DFT results

NiIrIn$_{2}$ (P4/mmm, #123) by DFT-r2SCAN => Ni 3d partial density of states at the Fermi level per eV per Ni atom 0.41, Ir 5d partial density of states at the Fermi level per eV per Ir atom 0.34, In 5s partial density of states at the Fermi level per eV per In atom 0.026, In 5p partial density of states at the Fermi level per eV per In atom 0.16
SrRhPdSb$_{2}$ (P4/nmm, #129) by DFT-r2SCAN => Sr 4d partial density of states at the Fermi level per eV per Sr atom 0.37, Rh 4d partial density of states at the Fermi level per eV per Rh atom 0.52, Pd 4d partial density of states at the Fermi level per eV per Pd atom 0.33, Sb 5s partial density of states at the Fermi level per eV per Sb atom 0.054, Sb 5p partial density of states at the Fermi level per eV per Sb atom 0.45
LaCu$_{2}$ZnAl (I-4m2, #119) by DFT-r2SCAN => La 5d partial density of states at the Fermi level per eV per La atom 1.42, La 4f partial density of states at the Fermi level per eV per La atom 0.13, Cu 3d partial density of states at the Fermi level per eV per Cu atom 0.14, Zn 3d partial density of states at the Fermi level per eV per Zn atom 0.015, Al 3p partial density of states at the Fermi level per eV per Al atom 1.11
CoTaTe$_{3}$ (P2$_{1}$/m, #11) by r2SCAN+rVV10 => Co 3d partial density of states at the Fermi level per eV per Co atom 0.66, Ta 5d partial density of states at the Fermi level per eV per Ta atom 0.47, Te 5s partial density of states at the Fermi level per eV per Te atom 0.005, Te 5p partial density of states at the Fermi level per eV per Te atom 0.18
La$_{6}$Ir$_{2}$PtAu$_{3}$ (C2/m, #12) by DFT-r2SCAN => La 5d partial density of states at the Fermi level per eV per La atom 0.61, La 4f partial density of states at the Fermi level per eV per La atom 0.077, Ir 5d partial density of states at the Fermi level per eV per Ir atom 0.091, Pt 5d partial density of states at the Fermi level per eV per Pt atom 0.057, Au 5d partial density of states at the Fermi level per eV per Au atom 0.027
PtCuAl$_{4}$ (P4/mmm, #123) by DFT-r2SCAN => Pt 5d partial density of states at the Fermi level per eV per Pt atom 0.16, Cu 3d partial density of states at the Fermi level per eV per Cu atom 0.067, Al 3p partial density of states at the Fermi level per eV per Al atom 0.37
Mg$_{3}$PdAl$_{3}$Sn$_{2}$ (P-62m, #189) by DFT-r2SCAN => Pd 4d partial density of states at the Fermi level per eV per Pd atom 0.036, Al 3p partial density of states at the Fermi level per eV per Al atom 0.15, Sn 5s partial density of states at the Fermi level per eV per Sn atom 0.009, Sn 5p partial density of states at the Fermi level per eV per Sn atom 0.36
Sc$_{3}$RuB$_{7}$ (Cmcm, #63) by DFT-r2SCAN => Sc 3d partial density of states at the Fermi level per eV per Sc atom 0.65, Ru 4d partial density of states at the Fermi level per eV per Ru atom 0.42, B 2p partial density of states at the Fermi level per eV per B atom 0.074
ZrAl2 (P63/mmc) by DFT-r2SCAN => Zr 4d partial density of states at the Fermi level per eV per Zr atom 0.59, Al 3p partial density of states at the Fermi level per eV per Al atom 0.038
Hf3Ni2Rh (Cmmm) by DFT-r2SCAN => Hf 5d partial density of states at the Fermi level per eV per Hf atom 0.68, Ni 3d partial density of states at the Fermi level per eV per Ni atom 0.41, Rh 4d partial density of states at the Fermi level per eV per Rh atom 0.39
α-V$_{3}$S by DFT-r2SCAN => V 3d partial density of states at the Fermi level per eV per V atom 0.94, S 3p partial density of states at the Fermi level per eV per S atom 0.039
La$_{6}$IrSe$_{3}$S$_{2}$ (C2/m, #12) by r2SCAN+rVV10 => La 5d partial density of states at the Fermi level per eV per La atom 0.75, La 4f partial density of states at the Fermi level per eV per La atom 0.11, Ir 5d partial density of states at the Fermi level per eV per Ir atom 0.12, Se 4p partial density of states at the Fermi level per eV per Se atom 0.072, S 3p partial density of states at the Fermi level per eV per S atom 0.046
Ca2CoRu3Si4 (P-4m2) by DFT-r2SCAN => Ca 3d partial density of states at the Fermi level per eV per Ca atom 0.41, Co 3d partial density of states at the Fermi level per eV per Co atom 0.59, Ru 4d partial density of states at the Fermi level per eV per Ru atom 0.69, Si 3p partial density of states at the Fermi level per eV per Si atom 0.24
La$_{2}$WC$_{2}$ (P4$_{2}$/mnm, #136) by DFT-r2SCAN => La 5d partial density of states at the Fermi level per eV per La atom 0.57, La 4f partial density of states at the Fermi level per eV per La atom 0.14, W 5d partial density of states at the Fermi level per eV per W atom 0.85, C 2p partial density of states at the Fermi level per eV per C atom 0.20
Sc$_{6}$Au$_{5}$Sn (Immm, #71) by DFT-r2SCAN => Sc 3d partial density of states at the Fermi level per eV per Sc atom 0.89, Au 5d partial density of states at the Fermi level per eV per Au atom 0.095, Sn 5s partial density of states at the Fermi level per eV per Sn atom 0.026, Sn 5p partial density of states at the Fermi level per eV per Sn atom 0.25
BiNi$_{2}$Te$_{2}$ (R-3m, #166) by r2SCAN+rVV10 => Bi 6s partial density of states at the Fermi level per eV per Bi atom 0.028, Bi 6p partial density of states at the Fermi level per eV per Bi atom 0.40, Ni 3d partial density of states at the Fermi level per eV per Ni atom 0.71, Te 5s partial density of states at the Fermi level per eV per Te atom 0.024, Te 5p partial density of states at the Fermi level per eV per Te atom 0.69